SnHfS₄ [C2/c]
functional: GGA-PBE
energy relative to the I-4m2 order: -11.67 meV/atom
hole mass (harmonic mean over directions): 1.855 m_e

In₃PAs₂ [C222₁]
functional: r2SCAN meta-GGA
energy relative to the I-4m2 order: -1.566 meV/atom

InGa2As3 [C2221]
functional: GGA-PBE
energy relative to the I-4m2 order: -4.555 meV/atom

Al₂BP₃ [C222₁], C2 order
functional: GGA-PBEsol
energy relative to the I-4m2 order: -82.08 meV/atom

CaMgNH [I41md]
functional: GGA-PBEsol
remark: doubtful: it includes the strain energy of another functional's geometry
energy relative to the I-4m2 order: -19.12 meV/atom

In₃P₂As [C222]
functional: HSE06 hybrid DFT
remark: doubtful: it includes the strain energy of another functional's geometry
energy relative to the I-4m2 order: -0.354 meV/atom

PbSi2Ge3 [I-4m2], Imm2 order
functional: PW91
remark: doubtful: it includes the strain energy of another functional's geometry
energy relative to the I-4m2 order: 0.011 meV/atom

In2AlSb3 [C2221]
functional: DFT-LDA
energy relative to the I-4m2 order: -4.997 meV/atom

MoTiN [I4₁md]
functional: r2SCAN meta-GGA
remark: doubtful: it includes the strain energy of another functional's geometry
energy relative to the I-4m2 order: -4.806 meV/atom

In₃P₂Sb [C222]
functional: GGA-PBEsol
energy relative to the I-4m2 order: -0.639 meV/atom

GeScInTe4 [Cccm]
functional: GGA-PBE
remark: doubtful
energy relative to the I-4m2 order: -0.421 meV/atom

InSc₂YN₄ [Cccm]
functional: GGA-PBEsol
energy relative to the I-4m2 order: -9.035 meV/atom
hole mass (harmonic mean over directions): 0.356 m_e

HgCd₂Te₃ [C222]
functional: MACE-MPA-0 (machine-learned potential)
energy relative to the I-4m2 order: -0.026 meV/atom